With r²SCAN+rVV10, we obtain for Lu-substituted wurtzite GaN (33.3% cation-site substitution) (stress-free, one quasi-random Ga32Lu16N48 cell, uniform polarization reversal through the layered hexagonal structure) a volume per cation site (TS) of 24.92 Å3, a (c/a)_TS of 1.335 and a computed E_gap (at the transition state) of 1.48 eV.

With PBEsol on HSE06 geometries, we obtain for a Ti interstitial in β-silicon nitride (P63/m) (charge 0, spin 1, about Ci symmetry, nucleus: Ti with 6 N at 2.44 to 2.46 Å and 6 Si at 2.71 to 2.81 Å, part of the defect and with the most spin) (remark: transition-metal guests' couplings missed their lab check; this charge is never the stable one; much of the isotropic part may be the PAW potential's error; the orbital term is left out, and may be large) a ⁴⁷Ti Fermi contact term a_iso of -19.6 MHz.

Calculations on AlCl3 on the siloxane-terminated α-quartz SiO2(0001) surface (coverage 0.70 per nm², intact) with RPA+rSE@PBEsol//r²SCAN+rVV10 (remark: not checked against measurements; counts from the monomer, though the vapour can be largely dimers) yield an adsorption energy (negative if bound) of -0.68 eV.

Calculations on the gas-phase reaction Al(CH3CH(CH2)CH3)2(CH3) → Al(CH3CH(CH2)CH3)(CH3)2 + CH3CHCH2 with transition-state theory on PBE0-D3(BJ) with Lindemann falloff (remark: the same calculation in ωB97M-V missed its lab check on main-group rates) yield a log10 k(T, p) in s⁻¹ for T = 300 °C, p = 100 Pa, bath gas N2 of -0.6.

With CCSD(T)//ωB97X-D3(BJ), we obtain for the gas-phase dissociative electron attachment e⁻ + SiMe2I → SiMeI + CH3⁻ (remark: not checked against measurements) a 0 K thermochemical threshold energy of 2.31 eV.

Calculations on the RuO2/AlN/RuO2 stack in short circuit ((0001)-oriented wurtzite film, O-terminated (101) electrodes) (8 cation planes thick, rutile RuO2 strained to fit the film, single domain) with r²SCAN+rVV10 (remark: not checked against measurements; an electrode reconstructed; an interface reacted) yield an out-of-plane polarization change ΔPz from the layered hexagonal phase to the film-center structure at zero field of 131.0 μC/cm², a D-field in the middle of the film of 127.6 μC/cm² and an out-of-plane strain ε33 at the film's midplane (reference: bulk at the same in-plane lattice) of -0.4 %.

Calculations on the gas-phase dissociative ionization e⁻ + ZnCl(hmds) → ZnCl⁺ + hmds + 2 e⁻ (hmds: bis(trimethylsilyl)amido) with ωB97M-V//ωB97X-D3(BJ) (remark: not checked against measurements) yield a 0 K thermochemical threshold energy of 12.81 eV.

Calculations on an extra Sb atom in organosilicate glass (SiCOH) with two methyl groups to three Si (charge +1, Fermi level at mid-gap, mean over cells' lowest sites) with r2SCAN meta-GGA (remark: not checked against measurements; the glass is a bond-switching model) yield an E_sol vs. bulk Sb of 2.79 eV and a dissolution energy with respect to a free Sb atom of 0.25 eV.